Calculated properties

Compound  Space group  System  Theory  Remark  Result
CaCoN₂Sr  No. 12  -  Boltzmann equation in r2SCAN  -  share of the lattice thermal conductivity that is tunnelling between modes at 300 K by the Boltzmann equation in r2SCAN 5.37 %; mean width of the phonons, as a share of their frequency, in r2SCAN at 300 K 2.5 %
SiTeY₂  No. 166  temperature: 300, mass of: Si, mass: 75.0  Boltzmann equation in the hybrid HSE06, with Si's mass set to 75  -  mean width of the phonons, as a share of their frequency, at 300 K by the Boltzmann equation in HSE06, with one element's mass changed 0.50 %; share of the lattice thermal conductivity that is tunnelling between modes at 300 K by the Boltzmann equation in HSE06, with one element's mass changed 0.64 %; share of the heat-carrying phonons' scattering that is by four-phonon collisions at 300 K by the Boltzmann equation in HSE06, with one element's mass changed 11.3 %; free path beyond which half of the heat is carried at 300 K by the Boltzmann equation in HSE06, with one element's mass changed 31.6 nm
Ta2NbC2  C2/c  -  r2SCAN meta-GGA  -  formation energy -0.7 eV/atom
CrVMoO7  P-1  -  Boltzmann equation in r2SCAN+U  without scattering by spins  ratio of the best direction's lattice thermal conductivity to the worst's at 300 K by the Boltzmann equation in r2SCAN+U 1.51; lattice thermal conductivity in its worst direction at 300 K by the Boltzmann equation in r2SCAN+U 2.06 W/(m K); mean lattice thermal conductivity in r2SCAN+U at 300 K 2.50 W/(m K)
Sr2CuGaO3S  P4/nmm  -  r2SCAN with independent particles and HSE06's gap, where absorption reaches 1 per μm  -  photon energy at which absorption reaches 1 per μm 2.22 eV
LiSe₂Tb(10-17) surface  No. 166  -  r2SCAN meta-GGA  -  surface energy 0.4 J/m2
Hg2SnGeAs4  I-4  -  r2SCAN+rVV10  -  transmittance of daylight through a film 10 nm thick 36 %; plasmonic quality −ε1/ε2 at 1550 nm 0.00; reflectance at 1550 nm 42 %; contrast of the reflectance between polarisations at 1550 nm 1 points
AlGeSe3  P-31m  -  ensemble Monte Carlo (on r2SCAN's valleys corrected by HSE06)  -  fall of the electrons' velocity between the field of its maximum and twice that field 20 %; maximum drift velocity of electrons 1.41 10⁷ cm/s; field at which electrons reach 90% of their maximum velocity 22 kV/cm; electron mobility along the field by Monte Carlo 820 cm²/(V s); field at the electrons' peak velocity 32 kV/cm; mean energy of electrons at 100 kV/cm 0.328 eV